Relaxed structures from a DFT study of these cases, among others:
- a bilayer of PtSSe (S-Pt-Se from the bottom) on PtSe2 in AbC AcB stacking; sites lettered from the bottom, anions in capitals, strained to a common lattice
- a bilayer of PtSSe (S-Pt-Se from the bottom) on PtSe2 in AbC BaC stacking; sites lettered from the bottom, anions in capitals, strained to a common lattice
- a bilayer of PtSSe (S-Pt-Se from the bottom) on PtSe2 midway between AbC AcB and AbC BaC stacking; sites lettered from the bottom, anions in capitals, strained to a common lattice
- a bilayer of PtSSe (S-Pt-Se from the bottom) on PtSe2 in AbC CbA stacking; sites lettered from the bottom, anions in capitals, strained to a common lattice
- a bilayer of PtSSe (S-Pt-Se from the bottom) on PtSe2 sliding from AbC AcB to AbC BaC stacking; sites lettered from the bottom, anions in capitals, strained to a common lattice
- a bilayer of PtSSe (S-Pt-Se from the bottom) on PtSe2 with its upper layer shifted 1/6 of the cell's long diagonal from AbC CbA stacking; sites lettered from the bottom, anions in capitals, strained to a common lattice
- a bilayer of PtSSe (S-Pt-Se from the bottom) on PtSe2 with its upper layer shifted 5/12 of the cell's long diagonal from AbC CbA stacking; sites lettered from the bottom, anions in capitals, strained to a common lattice
- a bilayer of PtSSe (S-Pt-Se from the bottom) on PtSe2 with its upper layer shifted 7/12 of the cell's long diagonal from AbC CbA stacking; sites lettered from the bottom, anions in capitals, strained to a common lattice

They can include metastable forms, forms that only their symmetry keeps from distorting, and reference structures, such as a clean host or a free molecule. Many lattices were held, and may come from another functional.

A free-standing sheet (1 Pt and 2 Se atoms), relaxed in r2SCAN+rVV10:
3
Lattice="3.1573 -1.8229 0 3.1573 1.8229 0 0 0 17" pbc="T T F"
Se 0 0 7.151
Pt 2.105 0 8.5
Se 4.21 0 9.849

A free-standing sheet (1 Pt, 1 S and 1 Se atoms), relaxed in r2SCAN+rVV10:
3
Lattice="3.1573 -1.8229 0 3.1573 1.8229 0 0 0 17" pbc="T T F"
S 0 0 7.232
Pt 2.105 0 8.438
Se 4.21 0 9.767

A free-standing sheet (2 Pt, 1 S and 3 Se atoms), relaxed in r2SCAN+rVV10:
6
Lattice="3.1573 -1.8229 0 3.1573 1.8229 0 0 0 23" pbc="T T F"
Se 0 0 6.99
Pt 2.105 0 8.34
Se 4.21 0 9.691
S 4.21 0 13.473
Pt 2.105 0 14.68
Se 0 0 16.009

A free-standing sheet (2 Pt, 1 S and 3 Se atoms), relaxed in r2SCAN+rVV10 with the layers' lateral shift held:
6
Lattice="3.1573 -1.8229 0 3.1573 1.8229 0 0 0 23" pbc="T T F"
Se 0.002 0 7.17
Pt 2.107 0 8.521
Se 4.206 0 9.87
S 5.266 0 13.294
Pt 3.155 0 14.5
Se 1.05 0 15.83

A free-standing sheet (2 Pt, 1 S and 3 Se atoms), relaxed in r2SCAN+rVV10:
6
Lattice="3.1573 -1.8229 0 3.1573 1.8229 0 0 0 23" pbc="T T F"
Se 0 0 7.425
Pt 2.105 0 8.778
Se 4.21 0 10.122
S 0 0 13.039
Pt 4.21 0 14.245
Se 2.105 0 15.577

A free-standing sheet (2 Pt, 1 S and 3 Se atoms), relaxed in r2SCAN+rVV10 with the layers' lateral shift held:
6
Lattice="3.1573 -1.8229 0 3.1573 1.8229 0 0 0 23" pbc="T T F"
Se 0 0 7.385
Pt 2.103 0 8.738
Se 4.212 0 10.083
S 0.525 0 13.078
Pt 4.736 0 14.284
Se 2.633 0 15.616

A free-standing sheet (2 Pt, 1 S and 3 Se atoms), relaxed in r2SCAN+rVV10 with the layers' lateral shift held:
6
Lattice="3.1573 -1.8229 0 3.1573 1.8229 0 0 0 23" pbc="T T F"
Se 0.001 0 7.364
Pt 2.103 0 8.717
Se 4.21 0 10.063
S 1.054 0 13.1
Pt 5.26 0 14.305
Se 3.158 0 15.637

A free-standing sheet (2 Pt, 1 S and 3 Se atoms), relaxed in r2SCAN+rVV10 with the layers' lateral shift held:
6
Lattice="3.1573 -1.8229 0 3.1573 1.8229 0 0 0 23" pbc="T T F"
Se 0.002 0 7.409
Pt 2.105 0 8.761
Se 4.208 0 10.108
S 1.582 0 13.056
Pt 5.786 0 14.259
Se 3.683 0 15.592

A free-standing sheet (2 Pt, 1 S and 3 Se atoms), relaxed in r2SCAN+rVV10:
6
Lattice="3.1573 -1.8229 0 3.1573 1.8229 0 0 0 23" pbc="T T F"
Se 0 0 7.449
Pt 2.105 0 8.802
Se 4.21 0 10.149
S 2.105 0 13.016
Pt 0 0 14.218
Se 4.21 0 15.551

A free-standing sheet (2 Pt, 1 S and 3 Se atoms), relaxed in r2SCAN+rVV10 with the layers' lateral shift held:
6
Lattice="3.1573 -1.8229 0 3.1573 1.8229 0 0 0 23" pbc="T T F"
Se 6.312 0 7.178
Pt 2.103 0 8.529
Se 4.214 0 9.878
S 3.152 0 13.287
Pt 1.056 0 14.492
Se 5.264 0 15.822

A free-standing sheet (1 Pt and 2 Se atoms), relaxed in rev-vdW-DF2:
3
Lattice="3.1774 -1.8345 0 3.1774 1.8345 0 0 0 17" pbc="T T F"
Se 0 0 7.145
Pt 2.118 0 8.5
Se 4.237 0 9.855

A free-standing sheet (1 Pt, 1 S and 1 Se atoms), relaxed in rev-vdW-DF2:
3
Lattice="3.1774 -1.8345 0 3.1774 1.8345 0 0 0 17" pbc="T T F"
S 0 0 7.23
Pt 2.118 0 8.435
Se 4.237 0 9.768

A free-standing sheet (2 Pt, 1 S and 3 Se atoms), relaxed in rev-vdW-DF2:
6
Lattice="3.1774 -1.8345 0 3.1774 1.8345 0 0 0 23" pbc="T T F"
Se 0 0 7.04
Pt 2.118 0 8.396
Se 4.237 0 9.754
S 4.237 0 13.419
Pt 2.118 0 14.625
Se 0 0 15.96

A free-standing sheet (2 Pt, 1 S and 3 Se atoms), relaxed in rev-vdW-DF2 with the layers' lateral shift held:
6
Lattice="3.1774 -1.8345 0 3.1774 1.8345 0 0 0 23" pbc="T T F"
Se 0.002 0 7.22
Pt 2.121 0 8.578
Se 4.232 0 9.933
S 5.301 0 13.239
Pt 3.175 0 14.443
Se 1.057 0 15.78

A free-standing sheet (2 Pt, 1 S and 3 Se atoms), relaxed in rev-vdW-DF2:
6
Lattice="3.1774 -1.8345 0 3.1774 1.8345 0 0 0 23" pbc="T T F"
Se 0 0 7.49
Pt 2.118 0 8.851
Se 4.237 0 10.199
S 0 0 12.966
Pt 4.237 0 14.174
Se 2.118 0 15.513

A free-standing sheet (2 Pt, 1 S and 3 Se atoms), relaxed in rev-vdW-DF2 with the layers' lateral shift held:
6
Lattice="3.1774 -1.8345 0 3.1774 1.8345 0 0 0 23" pbc="T T F"
Se 0 0 7.453
Pt 2.116 0 8.813
Se 4.239 0 10.163
S 0.528 0 13.004
Pt 4.766 0 14.211
Se 2.65 0 15.55

A free-standing sheet (2 Pt, 1 S and 3 Se atoms), relaxed in rev-vdW-DF2 with the layers' lateral shift held:
6
Lattice="3.1774 -1.8345 0 3.1774 1.8345 0 0 0 23" pbc="T T F"
Se 0.002 0 7.429
Pt 2.117 0 8.789
Se 4.237 0 10.141
S 1.06 0 13.029
Pt 5.293 0 14.233
Se 3.179 0 15.573

A free-standing sheet (2 Pt, 1 S and 3 Se atoms), relaxed in rev-vdW-DF2 with the layers' lateral shift held:
6
Lattice="3.1774 -1.8345 0 3.1774 1.8345 0 0 0 23" pbc="T T F"
Se 0.002 0 7.471
Pt 2.118 0 8.831
Se 4.234 0 10.185
S 1.592 0 12.987
Pt 5.822 0 14.19
Se 3.707 0 15.53

A free-standing sheet (2 Pt, 1 S and 3 Se atoms), relaxed in rev-vdW-DF2:
6
Lattice="3.1774 -1.8345 0 3.1774 1.8345 0 0 0 23" pbc="T T F"
Se 0 0 7.514
Pt 2.118 0 8.874
Se 4.237 0 10.228
S 2.118 0 12.945
Pt 0 0 14.147
Se 4.237 0 15.487

A free-standing sheet (2 Pt, 1 S and 3 Se atoms), relaxed in rev-vdW-DF2 with the layers' lateral shift held:
6
Lattice="3.1774 -1.8345 0 3.1774 1.8345 0 0 0 23" pbc="T T F"
Se 6.352 0 7.226
Pt 2.116 0 8.583
Se 4.241 0 9.939
S 3.172 0 13.233
Pt 1.063 0 14.437
Se 5.298 0 15.774

A free-standing sheet (1 Pt, 1 S and 1 Se atoms), relaxed in optB86b-vdW:
3
Lattice="3.1749 -1.833 0 3.1749 1.833 0 0 0 17" pbc="T T F"
S 0 0 7.229
Pt 2.117 0 8.435
Se 4.233 0 9.769

A free-standing sheet (2 Pt, 1 S and 3 Se atoms), relaxed in optB86b-vdW:
6
Lattice="3.1749 -1.833 0 3.1749 1.833 0 0 0 23" pbc="T T F"
Se 0 0 7.039
Pt 2.117 0 8.397
Se 4.233 0 9.755
S 4.233 0 13.418
Pt 2.117 0 14.624
Se 0 0 15.961

A free-standing sheet (2 Pt, 1 S and 3 Se atoms), relaxed in optB86b-vdW with the layers' lateral shift held:
6
Lattice="3.1749 -1.833 0 3.1749 1.833 0 0 0 23" pbc="T T F"
Se 0.002 0 7.216
Pt 2.12 0 8.575
Se 4.228 0 9.931
S 5.296 0 13.241
Pt 3.172 0 14.446
Se 1.056 0 15.784

A free-standing sheet (2 Pt, 1 S and 3 Se atoms), relaxed in optB86b-vdW:
6
Lattice="3.1749 -1.833 0 3.1749 1.833 0 0 0 23" pbc="T T F"
Se 0 0 7.484
Pt 2.117 0 8.846
Se 4.233 0 10.195
S 0 0 12.97
Pt 4.233 0 14.179
Se 2.117 0 15.519

A free-standing sheet (2 Pt, 1 S and 3 Se atoms), relaxed in optB86b-vdW with the layers' lateral shift held:
6
Lattice="3.1749 -1.833 0 3.1749 1.833 0 0 0 23" pbc="T T F"
Se 0 0 7.448
Pt 2.114 0 8.809
Se 4.235 0 10.16
S 0.527 0 13.008
Pt 4.762 0 14.215
Se 2.648 0 15.554

A free-standing sheet (2 Pt, 1 S and 3 Se atoms), relaxed in optB86b-vdW with the layers' lateral shift held:
6
Lattice="3.1749 -1.833 0 3.1749 1.833 0 0 0 23" pbc="T T F"
Se 0.002 0 7.423
Pt 2.115 0 8.784
Se 4.233 0 10.137
S 1.059 0 13.033
Pt 5.289 0 14.238
Se 3.176 0 15.578

A free-standing sheet (2 Pt, 1 S and 3 Se atoms), relaxed in optB86b-vdW with the layers' lateral shift held:
6
Lattice="3.1749 -1.833 0 3.1749 1.833 0 0 0 23" pbc="T T F"
Se 0.002 0 7.465
Pt 2.116 0 8.826
Se 4.231 0 10.18
S 1.591 0 12.992
Pt 5.817 0 14.195
Se 3.704 0 15.535

A free-standing sheet (2 Pt, 1 S and 3 Se atoms), relaxed in optB86b-vdW:
6
Lattice="3.1749 -1.833 0 3.1749 1.833 0 0 0 23" pbc="T T F"
Se 0 0 7.508
Pt 2.117 0 8.869
Se 4.233 0 10.224
S 2.117 0 12.949
Pt 0 0 14.151
Se 4.233 0 15.493

A free-standing sheet (2 Pt, 1 S and 3 Se atoms), relaxed in optB86b-vdW with the layers' lateral shift held:
6
Lattice="3.1749 -1.833 0 3.1749 1.833 0 0 0 23" pbc="T T F"
Se 6.347 0 7.222
Pt 2.115 0 8.58
Se 4.238 0 9.937
S 3.169 0 13.236
Pt 1.062 0 14.44
Se 5.293 0 15.778

A free-standing sheet (1 Pt, 1 S and 1 Se atoms), relaxed in LDA:
3
Lattice="3.149 -1.8181 0 3.149 1.8181 0 0 0 17" pbc="T T F"
S 0 0 7.265
Pt 2.099 0 8.433
Se 4.199 0 9.733

A free-standing sheet (2 Pt, 1 S and 3 Se atoms), relaxed in LDA:
6
Lattice="3.149 -1.8181 0 3.149 1.8181 0 0 0 23" pbc="T T F"
Se 0 0 7.124
Pt 2.099 0 8.446
Se 4.199 0 9.768
S 4.199 0 13.405
Pt 2.099 0 14.574
Se 0 0 15.876

A free-standing sheet (2 Pt, 1 S and 3 Se atoms), relaxed in LDA with the layers' lateral shift held:
6
Lattice="3.149 -1.8181 0 3.149 1.8181 0 0 0 23" pbc="T T F"
Se 0.001 0 7.33
Pt 2.102 0 8.653
Se 4.195 0 9.974
S 5.253 0 13.198
Pt 3.147 0 14.367
Se 1.048 0 15.671

A free-standing sheet (2 Pt, 1 S and 3 Se atoms), relaxed in LDA:
6
Lattice="3.149 -1.8181 0 3.149 1.8181 0 0 0 23" pbc="T T F"
Se 0 0 7.632
Pt 2.099 0 8.959
Se 4.199 0 10.274
S 0 0 12.889
Pt 4.199 0 14.066
Se 2.099 0 15.372

A free-standing sheet (2 Pt, 1 S and 3 Se atoms), relaxed in LDA with the layers' lateral shift held:
6
Lattice="3.149 -1.8181 0 3.149 1.8181 0 0 0 23" pbc="T T F"
Se 0.001 0 7.598
Pt 2.097 0 8.925
Se 4.201 0 10.242
S 0.523 0 12.925
Pt 4.723 0 14.098
Se 2.627 0 15.405

A free-standing sheet (2 Pt, 1 S and 3 Se atoms), relaxed in LDA with the layers' lateral shift held:
6
Lattice="3.149 -1.8181 0 3.149 1.8181 0 0 0 23" pbc="T T F"
Se 0.002 0 7.574
Pt 2.097 0 8.9
Se 4.198 0 10.219
S 1.05 0 12.95
Pt 5.246 0 14.121
Se 3.151 0 15.428

A free-standing sheet (2 Pt, 1 S and 3 Se atoms), relaxed in LDA with the layers' lateral shift held:
6
Lattice="3.149 -1.8181 0 3.149 1.8181 0 0 0 23" pbc="T T F"
Se 0.003 0 7.618
Pt 2.099 0 8.943
Se 4.196 0 10.265
S 1.578 0 12.907
Pt 5.769 0 14.076
Se 3.674 0 15.384

A free-standing sheet (2 Pt, 1 S and 3 Se atoms), relaxed in LDA:
6
Lattice="3.149 -1.8181 0 3.149 1.8181 0 0 0 23" pbc="T T F"
Se 0 0 7.658
Pt 2.099 0 8.983
Se 4.199 0 10.306
S 2.099 0 12.866
Pt 0 0 14.036
Se 4.199 0 15.343

A free-standing sheet (2 Pt, 1 S and 3 Se atoms), relaxed in LDA with the layers' lateral shift held:
6
Lattice="3.149 -1.8181 0 3.149 1.8181 0 0 0 23" pbc="T T F"
Se 6.296 0 7.339
Pt 2.097 0 8.662
Se 4.203 0 9.984
S 3.144 0 13.189
Pt 1.054 0 14.357
Se 5.25 0 15.661

A free-standing sheet (2 Pt, 1 S and 3 Se atoms), relaxed in r2SCAN+rVV10 with the layers' lateral shift held:
6
Lattice="3.1573 -1.8229 0 3.1573 1.8229 0 0 0 23" pbc="T T F"
Se 3.158 1.821 7.279
Pt 2.104 -0.002 8.63
Se 4.21 0.005 9.978
S 1.053 0.451 13.185
Pt 5.261 0.459 14.39
Se 3.158 0.458 15.721
